Compound & Symmetry & Theory & Lowest q = 0 optical phonon frequency ν$_{opt}$ (minus sign if imaginary) [cm⁻¹] \\
\hline
SiS$_2$ (silicon disulfide) & Ibam & HSE06 & -56.76 \\
MgAgBi & P6$_3$mc & r2SCAN & 29.20 \\